r2SCAN+rVV10 run on antipolar orthorhombic (Pbca) HfO2 with Al on 3.12% of the cation sites, Y on 3.12% of the cation sites and compensating vacancies on 1.56% of the O sites, stress-free, one quasi-random Hf30AlYO63 cell finished: mean Bader charge of Al = 2.59 e, mean Bader charge of Hf = 2.73 e, mean Bader charge of Y = 2.25 e, mean Bader charge of O = -1.38 e
r2SCAN+rVV10 run on planar-constrained hexagonal h-AlN with 16.7% of the cations replaced by Mg and 16.7% by Si, clamped to the wurtzite phase's (0001) plane at -3% biaxial strain, one quasi-random Al32Mg8Si8N48 cell finished: mean Bader charge of Al = 2.51 e, mean Bader charge of Mg = 1.69 e, mean Bader charge of Si = 3.17 e, mean Bader charge of N = -2.48 e
r2SCAN+rVV10 run on zinc blende Al₀.₇₅Sc₀.₂₅N co-doped with 2.08% Ca and 2.08% Si on the cation sites, stress-free, one quasi-random Al34Sc12SiCaN48 cell finished: mean Bader charge of Al = 2.48 e, mean Bader charge of Sc = 1.86 e, mean Bader charge of Ca = 1.40 e, mean Bader charge of Si = 3.12 e, mean Bader charge of N = -2.32 e
r2SCAN+rVV10 run on rock salt AlN with P on 2.08% of the anion sites, stress-free, Al48PN47 cell finished: mean Bader charge of Al = 2.54 e, mean Bader charge of N = -2.54 e, mean Bader charge of P = -2.53 e
r2SCAN+rVV10 run on non-polar orthorhombic (Pbcn) HfO2 with Al on 6.25% of the cation sites and V on 6.25% of the cation sites, stress-free, one quasi-random Hf28Al2V2O64 cell finished: mean Bader charge of Al = 2.60 e, mean Bader charge of Hf = 2.73 e, mean Bader charge of V = 2.39 e, mean Bader charge of O = -1.35 e